Formula; System; Method; Result
an isolated pair of neutral Cr and Ag atoms; lowest electronic state found; scalar-relativistic r²SCAN; "highest occupied orbital energy (0.25 Å apart) -1.33 eV; highest occupied orbital energy (0.3 Å apart) -3.00 eV; highest occupied orbital energy (0.35 Å apart) -4.28 eV; highest occupied orbital energy (0.4 Å apart) -4.86 eV; highest occupied orbital energy (0.45 Å apart) -4.68 eV; highest occupied orbital energy (0.5 Å apart) -4.31 eV"
bare Ir(111); intact adsorbed ZrCl4, coverage 0.98 per nm²; r²SCAN on r²SCAN+rVV10 geometries; work function with the adsorbate 5.59 eV